First-principles data

r2SCAN+rVV10 run on K₂MgNpSe₄ in No. 10 finished: electron DOS effective mass = 14 m_e, effective density of states for electrons at T = 300 K = 1.4e+21 cm⁻³, ΔE to next CB (same spin) = 0.03 eV, valence-band hole effective mass = 2.0 m_e, hole density-of-states effective mass = 4.4 m_e, effective density of states at the valence band edge at 300 K = 2.4e+20 cm⁻³
DFT-r2SCAN run on Ba₂Si in No. 62 finished: electron DOS effective mass = 0.32 m_e, effective density of states for electrons at T = 300 K = 4.6e+18 cm⁻³, E_CB2 − E_CB1 = 0.58 eV, valence-band hole effective mass = 0.46 m_e, hole density-of-states effective mass = 0.66 m_e, effective density of states at the valence band edge at 300 K = 1.3e+19 cm⁻³
DFT-r2SCAN run on Ca₁₃Y₆F₄₃ in No. 146 finished: electron DOS effective mass = 1.0 m_e, effective density of states for electrons at T = 300 K = 2.6e+19 cm⁻³, ΔE to next CB (same spin) = 0.85 eV, energy distance to the bottom of the conduction band of opposite spin = 0.78 eV, valence-band hole effective mass = 29 m_e, hole density-of-states effective mass = 6.9 m_e
r2SCAN+rVV10 run on C₄H₁₀Hg₂O₆P₂ in No. 14 finished: electron DOS effective mass = 2.5 m_e, effective density of states for electrons at T = 300 K = 1e+20 cm⁻³, E_CB2 − E_CB1 = 0.67 eV, valence-band hole effective mass = 5.9 m_e, hole density-of-states effective mass = 11 m_e, effective density of states at the valence band edge at 300 K = 9.7e+20 cm⁻³
r2SCAN+rVV10 run on Cs₄P₃ in No. 63 finished: electron DOS effective mass = 7.4 m_e, effective density of states for electrons at T = 300 K = 5.1e+20 cm⁻³, ΔE to next CB (same spin) = 0.69 eV, valence-band hole effective mass = 3.7 m_e, hole density-of-states effective mass = 3.6 m_e, effective density of states at the valence band edge at 300 K = 1.7e+20 cm⁻³
DFT-r2SCAN run on MnCN₂ in No. 166 finished: electron DOS effective mass = 3.4 m_e, effective density of states for electrons at T = 300 K = 1.6e+20 cm⁻³, ΔE to next CB (same spin) = 1.37 eV, valence-band hole effective mass = 0.83 m_e, hole density-of-states effective mass = 1.7 m_e, effective density of states at the valence band edge at 300 K = 5.5e+19 cm⁻³
r2SCAN+rVV10 run on Rb₃AlSb₂ in No. 72 finished: electron DOS effective mass = 0.18 m_e, effective density of states for electrons at T = 300 K = 2e+18 cm⁻³, E_CB2 − E_CB1 = 0.73 eV, valence-band hole effective mass = 1.0 m_e, hole density-of-states effective mass = 1.9 m_e, effective density of states at the valence band edge at 300 K = 6.6e+19 cm⁻³
r2SCAN+rVV10 run on Rb4SnO3 in Cc finished: electron DOS effective mass = 3.3 m_e, effective density of states for electrons at T = 300 K = 1.5e+20 cm⁻³, E_CB2 − E_CB1 = 0.30 eV, valence-band hole effective mass = 3.3 m_e, hole density-of-states effective mass = 4.9 m_e, effective density of states at the valence band edge at 300 K = 2.7e+20 cm⁻³
DFT-r2SCAN run on K₂MgO₂ in No. 72 finished: electron DOS effective mass = 0.41 m_e, effective density of states for electrons at T = 300 K = 6.5e+18 cm⁻³, E_CB2 − E_CB1 = 2.89 eV, valence-band hole effective mass = 2.7 m_e, hole density-of-states effective mass = 2.8 m_e, effective density of states at the valence band edge at 300 K = 1.2e+20 cm⁻³
r2SCAN+rVV10 run on C3H8N2S2 in P21/c finished: electron DOS effective mass = 2.2 m_e, effective density of states for electrons at T = 300 K = 8e+19 cm⁻³, E_CB2 − E_CB1 = 0.02 eV, valence-band hole effective mass = 17 m_e, hole density-of-states effective mass = 20 m_e, effective density of states at the valence band edge at 300 K = 2.2e+21 cm⁻³
DFT-r2SCAN run on PrNdO₂(CN₂) in No. 156 finished: electron DOS effective mass = 1.7 m_e, effective density of states for electrons at T = 300 K = 5.7e+19 cm⁻³, E_CB2 − E_CB1 = 1.05 eV, valence-band hole effective mass = 3.0 m_e, hole density-of-states effective mass = 7.2 m_e, effective density of states at the valence band edge at 300 K = 4.9e+20 cm⁻³
DFT-r2SCAN run on K₂GeSi₆O₁₅ in No. 9 finished: electron DOS effective mass = 0.50 m_e, effective density of states for electrons at T = 300 K = 8.7e+18 cm⁻³, E_CB2 − E_CB1 = 0.65 eV, valence-band hole effective mass = 11 m_e, hole density-of-states effective mass = 10 m_e, effective density of states at the valence band edge at 300 K = 8.4e+20 cm⁻³
DFT-r2SCAN run on Li3PaO4 in I4/mmm finished: electron DOS effective mass = 19 m_e, effective density of states for electrons at T = 300 K = 2.1e+21 cm⁻³, E_CB2 − E_CB1 = 0.12 eV, valence-band hole effective mass = 1.8 m_e, hole density-of-states effective mass = 2.3 m_e, effective density of states at the valence band edge at 300 K = 8.6e+19 cm⁻³
r2SCAN+U+rVV10 run on CoHF₃ in No. 14 finished: electron DOS effective mass = 46 m_e, effective density of states for electrons at T = 300 K = 7.7e+21 cm⁻³, ΔE to next CB (same spin) = 0.00 eV, valence-band hole effective mass = 25 m_e, in-plane mh* = 17 m_e, hole density-of-states effective mass = 18 m_e
DFT-r2SCAN run on CsV₃O₆(SeO₃)₂ in No. 173 finished: electron DOS effective mass = 14 m_e, effective density of states for electrons at T = 300 K = 1.3e+21 cm⁻³, E_CB2 − E_CB1 = 0.00 eV, valence-band hole effective mass = 5.0 m_e, hole density-of-states effective mass = 15 m_e, effective density of states at the valence band edge at 300 K = 1.4e+21 cm⁻³
DFT-r2SCAN run on Na₂LaIrH₈ in No. 164 finished: electron DOS effective mass = 2.0 m_e, effective density of states for electrons at T = 300 K = 7.1e+19 cm⁻³, E_CB2 − E_CB1 = 0.27 eV, valence-band hole effective mass = 0.54 m_e, hole density-of-states effective mass = 1.5 m_e, effective density of states at the valence band edge at 300 K = 4.4e+19 cm⁻³